{"compound": "Ti3MnSe6", "space_group": "R-3", "method": "r²SCAN", "net spin moment [μB per atom]": 0.30}
{"compound": "ZnFeGe4", "space_group": "I4/mcm", "method": "r²SCAN", "net spin moment [μB per atom]": 0.00}
{"compound": "Cu2BiNaO4", "space_group": "P4/nmm", "method": "r²SCAN", "net spin moment [μB per atom]": 0.00}
{"compound": "RaMnO3", "space_group": "P63/mmc", "method": "r2SCAN+U", "net spin moment [μB per atom]": 0.00}
{"compound": "Ru5MnTi4", "space_group": "P4/mmm", "method": "r²SCAN", "net spin moment [μB per atom]": 0.00}
{"compound": "TiCrNi6", "space_group": "P-6m2", "method": "r²SCAN", "net spin moment [μB per atom]": 0.00}
{"compound": "ZnCu2Ti", "space_group": "P4/mmm", "method": "r²SCAN", "net spin moment [μB per atom]": 0.24}
{"compound": "BiMn6O12P", "space_group": "F-43m", "method": "r2SCAN+U", "net spin moment [μB per atom]": 1.30}